r²SCAN gives CaIr6In6 [Immm] a bare Drude plasma energy of 3.86 eV, a lowest principal unscreened plasma frequency of 2.37 eV, an energy of the lowest-lying plasmon of 13.81 eV, a −ε′/ε″ (633 nm) of 0.05, an α_s (opaque sample) of 40 % and a visible light transmission (VLT) through a 10 nm film of 28 %.
r²SCAN predicts that Ni3InTe2 [I4/mmm] has a bare Drude plasma energy of 4.31 eV, a lowest principal unscreened plasma frequency of 3.08 eV, an energy of the lowest-lying plasmon of 15.77 eV, an α_s (opaque sample) of 42 %, a visible light transmission (VLT) through a 10 nm film of 25 % and a width of the hyperbolic region of 0.00 eV.
r²SCAN gives LiSmGe2 [Pnma] a bare Drude plasma energy of 2.75 eV, a lowest principal unscreened plasma frequency of 2.08 eV, an energy of the lowest-lying plasmon of 15.05 eV, an α_s (opaque sample) of 53 %, a visible light transmission (VLT) through a 10 nm film of 26 % and a width of the hyperbolic region of 0.00 eV.
r²SCAN predicts that La5Pd5Zn2 [C2/m] has a bare Drude plasma energy of 2.83 eV, a lowest principal unscreened plasma frequency of 2.22 eV, an energy of the lowest-lying plasmon of 11.02 eV, a −ε′/ε″ (633 nm) of 0.32, an α_s (opaque sample) of 42 % and a visible light transmission (VLT) through a 10 nm film of 36 %.
r²SCAN predicts that CoRhPt2 [Cmmm] has a bare Drude plasma energy of 7.06 eV, a lowest principal unscreened plasma frequency of 6.53 eV, a −ε′/ε″ (633 nm) of 0.78, an α_s (opaque sample) of 24 %, a visible light transmission (VLT) through a 10 nm film of 15 % and a width of the hyperbolic region of 0.00 eV.
r²SCAN gives Ca2AuSn2 [C2/m] a bare Drude plasma energy of 3.32 eV, a lowest principal unscreened plasma frequency of 2.53 eV, an energy of the lowest-lying plasmon of 12.27 eV, an α_s (opaque sample) of 51 %, a visible light transmission (VLT) through a 10 nm film of 24 % and a width of the hyperbolic region of 0.11 eV.
r²SCAN gives Ba2Pt4Ga3Si [P-4m2] a bare Drude plasma energy of 4.16 eV, a lowest principal unscreened plasma frequency of 2.11 eV, an energy of the lowest-lying plasmon of 12.11 eV, a −ε′/ε″ (633 nm) of 0.63, an α_s (opaque sample) of 37 % and a visible light transmission (VLT) through a 10 nm film of 35 %.
r²SCAN gives W3Rh5 [Cmmm] a bare Drude plasma energy of 4.64 eV, a lowest principal unscreened plasma frequency of 4.41 eV, an energy of the lowest-lying plasmon of 10.05 eV, a −ε′/ε″ (633 nm) of 0.14, an α_s (opaque sample) of 32 % and a visible light transmission (VLT) through a 10 nm film of 10 %.
r²SCAN predicts that Ni2RhTe4 [P-1] has a bare Drude plasma energy of 3.05 eV, a lowest principal unscreened plasma frequency of 2.59 eV, an energy of the lowest-lying plasmon of 18.22 eV, a −ε′/ε″ (633 nm) of 0.01, an α_s (opaque sample) of 46 % and a visible light transmission (VLT) through a 10 nm film of 27 %.
r²SCAN predicts that CaPd3Si2 [Imma] has a bare Drude plasma energy of 3.57 eV, a lowest principal unscreened plasma frequency of 3.26 eV, an energy of the lowest-lying plasmon of 14.47 eV, an α_s (opaque sample) of 46 %, a visible light transmission (VLT) through a 10 nm film of 32 % and a width of the hyperbolic region of 0.00 eV.
r²SCAN gives Ho6Mn23 [Fm-3m] a bare Drude plasma energy of 1.69 eV, an energy of the lowest-lying plasmon of 13.76 eV, a −ε′/ε″ (633 nm) of 0.00, an α_s (opaque sample) of 45 %, a visible light transmission (VLT) through a 10 nm film of 26 % and an interband ε_2 averaged over 800–2500 nm of 35.
r²SCAN gives LaHg3 [P63/mmc] a bare Drude plasma energy of 4.16 eV, an energy of the lowest-lying plasmon of 10.59 eV, a −ε′/ε″ (633 nm) of 0.62, an α_s (opaque sample) of 35 %, a visible light transmission (VLT) through a 10 nm film of 39 % and a width of the hyperbolic region of 0.00 eV.